With DFT-PBEsol, we obtain for polar Pca2₁ Hf0.5Zr0.5O2 with cation-site fractions of 12.5% La and 6.25% W (stress-free, one quasi-random Hf13Zr13La4W2O64 cell) (remark: not checked against measurements) a Hill bulk modulus of 177 GPa and a Hill shear modulus of 79 GPa.